{"compound": "Fe₄Bi₂O₉", "space_group": "Pbam", "system": "compare: mixture", "method": "PBEsol", "electronic band gap from the PBE functional revised for solids (PBEsol) [eV]": 0.54, "experiment": "band gap 2.1 eV (approximate value)"}
{"compound": "In₂Y₄O(001) surface", "space_group": "I4/mmm", "method": "r²SCAN", "valence band maximum below the vacuum level [eV]": 3.25}
{"compound": "InAsF6", "space_group": "R-3", "method": "HISS", "calculated electronic band gap at the HISS level [eV]": 5.13, "calculated smallest vertical gap relative to the band gap Eg, both from HISS [eV]": 0.17}
{"compound": "Rb₂Sn₂NH₃", "space_group": "P2₁/c", "method": "r²SCAN+rVV10", "calculated band gap Eg [eV]": 1.48}